FeZnSSe [Cm, no. 8], +2.4% biaxial strain in the (001) plane, other dimensions held | vdW-DF-cx | maximum local spin moment: 3.275 μ_B